Simulation summary

At the r2SCAN meta-GGA level, hexagonal Ni₃InGa₂ (No. 191) shows a bulk modulus of 134 GPa.
According to r2SCAN meta-GGA, rhombohedral ScZr₃C₂NHF (No. 160) has a volume of 12.1 Å³/atom.
At the HSE06 hybrid DFT level, monoclinic In₂SeS₂ (No. 9) shows a calculated least direct gap of 2.42 eV.
According to HSE06 hybrid DFT, Mg20Zn7Mn8O35 (R-3) has a calculated band gap of 3.10 eV.
At the HSE06+D3 level, monoclinic Cs₄Mg₃As₂S₂ (No. 3) shows a calculated least direct gap of 1.89 eV, a calculated band gap with spin-orbit coupling of 1.85 eV, a density of 4.17 g/cm³ and an energy above competing phases of 134 meV/atom.
At the HSE06 hybrid DFT level, trigonal Sm₂Te₃O₁₂ (No. 164) (remark: 4f levels left out) shows a calculated band gap of 4.12 eV.
According to HSE06 hybrid DFT, rhombohedral AgTaWO₆ (No. 146) has a formation energy of -2.08 eV/atom.
According to r²SCAN+rVV10, triclinic LiInSiTeSe₃ (No. 1) has a formation energy of -0.71 eV/atom.
According to PBEsol against the same structure, LuMg2 (Cmcm) (compare: structure) has an energy in PBEsol above the lower structure in its try's report of 3 meV per atom.
At the DFT-LDA level, tetragonal Ba₃PbSn₄O₁₂ (No. 99) shows a net magnetic moment of 0.00 μB/atom.
At the r2SCAN meta-GGA level, Tc7CN2 (P-6m2) shows a shear modulus of 204 GPa and a Young's modulus of 514 GPa.
At the r2SCAN meta-GGA level, Sr10(O2)(PO4)6 (P-6) shows a density of 4.07 g/cm³, an energy above competing phases of 7 meV/atom and a cohesive energy of 5.75 eV/atom.